According to rev-vdW-DF2, the band of the symmetric Al-C stretch of CH3 bonded to Al (mixed with the rock of CH3 bonded to Al; the higher in wavenumber of 2 such; one mode per cell) at the reacting site after the step O-SiMe3* + Al2Me6 → O-Al2Me5* + SiMe4 (earlier: SiMe3(NMe2) binds at O-H and loses NMe2 as HNMe2) on α-cristobalite SiO2(101) with 4.9 single silanols per nm² (1.6 nm² cell) (remark: the product may have lower forms) has an average length of the stretching bonds of 1.976 Å.